tetragonal AlGeAsO6 in P42nm / r2SCAN+rVV10 / net moment 0.00 μB per atom